DFT results

Calculations on the oxygen-beryllium pair (O_C–Be_Si) in 4H-SiC (4H host, complex of charge 0 spanning the C site (4 Si atoms 1.88–1.90 Å away) and the Si site (4 C atoms 1.88–1.89 Å away)) with r2SCAN meta-GGA (remark: such values missed their lab check; the frozen core may make Si's shifts 10 to 20% too large) yield a ΔEB(Si 2p) relative to the perfect crystal (initial state, mean of 3 atoms 2.5 Å from the defect centre) of 1.02 eV and a ΔEB(Si 2p) relative to the perfect crystal (initial state, mean of 3 atoms 3.8 Å from the defect centre) of -0.24 eV.